DFT results

orthorhombic RaThCl6 in Fdd2 / PBE / D_calc 2.82 g cm⁻³ / cohesive energy 4.35 eV per atom
monoclinic Ag2NiCl6 in C2/m / HSE06 / computed E_gap 0.24 eV
Sr2FeH6 in Fm-3m, gap: G0W0, wavelength: 589, thickness: 500 / r2SCAN with independent particles and G0W0's gap, at long wavelengths / n(0) (IPA) 1.97 / IPA birefringence Δn(0) in the static limit 0.000
rhombohedral AgCrTe2 in R3m / r²SCAN / computed E_g (direct) 0.79 eV
triclinic Lu2NbO5(OH) in P1 / r²SCAN / computed E_g (direct) 4.13 eV
tetragonal Rb3Mn2Br7 in I4/mmm / r2SCAN+U+rVV10 / average volume per atom 32.3 A^3/atom
monoclinic LiAlSiO4 in Pc / HSE06 / computed E_gap 6.93 eV
tetragonal Pb4SnTe5 in I4/mmm / r2SCAN with spin-orbit coupling / r²SCAN bandgap E_g with SOC 0.03 eV
monoclinic CoSi2O5 in Pc / r2SCAN+U / average volume per atom 13.6 A^3/atom
tetragonal Rb2NiPdF6 in P4/mmm / r2SCAN+U / computed E_g (direct) 1.88 eV
orthorhombic LaTiO2N in P212121 / HSE06+D3 / computed E_g (direct) 2.67 eV / D_calc 6.52 g cm⁻³ / E_compound − E_competing phases -13 meV/atom
orthorhombic Co2B in Fddd / r²SCAN / D_calc 8.28 g cm⁻³ / E_compound − E_competing phases 8 meV/atom / cohesive energy 5.40 eV per atom / N(E_F) 0.60 per eV per atom [expt.: Co2B (I4/mcm): density = 8100 kg/m³]
orthorhombic Nb5MoRhGa in Pmm2 / PBE / computed E_gap 0.00 eV
orthorhombic K4Mn3F12 in Cmmm / r2SCAN+U / magnetic moment 0.00 Bohr magnetons per atom
monoclinic ZnCo2S4 in C2/m / r²SCAN / ΔE_f -0.49 eV per atom
triclinic AuAsF8 in P-1 / r2SCAN+D4 / computed E_gap 2.13 eV